First-principles data

Formula & Case & Method & Remark & E_rel (refs. bulk P42/mnm rutile and free NH3, 0 K) [meV per cation] & E_rel of the parent bulk (ref. bulk rutile, P42/mnm) [meV per cation] \\
\hline
substrate-free ultrathin film of anatase-type TiO2 (parent space group I41/amd, (100) orientation, 8 cation layers) & (2×1) surface cell of 72 Å², 4 NH3 adsorbed per side & r²SCAN on r²SCAN+rVV10 geometries & not checked against measurements; these methods wrongly put other TiO2 phases below rutile & -5.7 & -42.5 \\